Calculated properties

With HSE06+D3, we obtain for Bi4As2Se3 (space group P-3m1, #164) a calculated smallest direct gap of 0.748 eV. With HSEsol, we obtain for LaPdZn2Al (space group Imm2) a calculated band gap of 0.0 eV.